Simulation summary

According to strained cells' levels (r2SCAN, without spin-orbit coupling), SnGeO3 in R-3, #148 has a hole deformation potential Ξh of 4.1 eV.

According to strained cells' levels (r2SCAN, without spin-orbit coupling), chalcopyrite copper gallium disulfide has a hole deformation potential Ξh of 1.5 eV.

At the strained cells' levels (r2SCAN, without spin-orbit coupling) level, copper barium tin sulfide in P3121, #152 (temperature: 900, bands: hse06, carriers: holes, doping: 19) shows a hole deformation potential Ξh of 0.8 eV.

According to strained cells' levels (r2SCAN, without spin-orbit coupling), Na3TeF in Pm-3m, #221 (temperature: 900, bands: hse06, carriers: holes, doping: 19) has a hole deformation potential Ξh of 2.7 eV.

At the strained cells' levels (r2SCAN, without spin-orbit coupling) level, Ag2MgSiTe4 in I-4, #82 (temperature: 900, bands: hse06, carriers: holes, doping: 19) shows a hole deformation potential Ξh of 1.5 eV.

At the strained cells' levels (r2SCAN, without spin-orbit coupling) level, TlSnSe3 in P-1, #2 shows a hole deformation potential Ξh of 1.4 eV.

At the strained cells' levels (r2SCAN, without spin-orbit coupling) level, TiGeO4 in Cmmm, #65 shows a hole deformation potential Ξh of 0.7 eV.

At the strained cells' levels (r2SCAN, without spin-orbit coupling) level, ordered Ga0.875Al0.125As in F-43m, #216 shows a hole deformation potential Ξh of 2.2 eV.

According to strained cells' levels (r2SCAN, without spin-orbit coupling), BaTeS3 in Pnma, #62 has a hole deformation potential Ξh of 0.7 eV.

According to strained cells' levels (r2SCAN, without spin-orbit coupling), TlIn5S6 in P21/m, #11 has a hole deformation potential Ξh of 2.6 eV.

At the strained cells' levels (r2SCAN, without spin-orbit coupling) level, BiIrS in P213 shows a hole deformation potential Ξh of 2.2 eV.

At the strained cells' levels (r2SCAN, without spin-orbit coupling) level, M'-yttrium orthotantalate in P2/c, #13 shows a hole deformation potential Ξh of 0.9 eV.

According to strained cells' levels (r2SCAN, without spin-orbit coupling), Al2BiP in I-42d has a hole deformation potential Ξh of 1.7 eV.

At the strained cells' levels (r2SCAN, without spin-orbit coupling) level, ordered CdTe0.5S0.5 in P3m1, #156 shows a hole deformation potential Ξh of 3.0 eV.

At the strained cells' levels (r2SCAN, without spin-orbit coupling) level, CuBe2GaTe4 in I-42m, #121 shows a hole deformation potential Ξh of 1.6 eV.

At the strained cells' levels (r2SCAN, without spin-orbit coupling) level, Li2PdO2 in Immm, #71 shows a hole deformation potential Ξh of 1.7 eV.

According to strained cells' levels (r2SCAN, without spin-orbit coupling), K5AuI4 in I4/mmm has a hole deformation potential Ξh of 1.2 eV.

At the strained cells' levels (r2SCAN, without spin-orbit coupling) level, ilmenite-type CuVO3 in R-3, #148 (temperature: 900, bands: hse06, carriers: holes, doping: 19) shows a hole deformation potential Ξh of 1.9 eV.

At the strained cells' levels (r2SCAN, without spin-orbit coupling) level, Ba3In4O9 in R32, #155 shows a hole deformation potential Ξh of 1.4 eV.

According to strained cells' levels (r2SCAN, without spin-orbit coupling), ordered Mg0.4Cd0.2Zn0.4Te in C2, #5 (temperature: 900, bands: hse06, carriers: holes, doping: 19) has a hole deformation potential Ξh of 1.3 eV.

At the strained cells' levels (r2SCAN, without spin-orbit coupling) level, TlBrF in P4/mbm, #127 (temperature: 900, bands: hse06, carriers: holes, doping: 19) shows a hole deformation potential Ξh of 2.5 eV.

According to strained cells' levels (r2SCAN, without spin-orbit coupling), Zn2GeTe4 in I-42m, #121 has a hole deformation potential Ξh of 2.1 eV.

According to strained cells' levels (r2SCAN, without spin-orbit coupling), chalcopyrite BeSnAs2 in I-42d, #122 has a hole deformation potential Ξh of 2.2 eV.

According to strained cells' levels (r2SCAN, without spin-orbit coupling), BaCu2O2 in I41/amd, #141 has a hole deformation potential Ξh of 1.4 eV.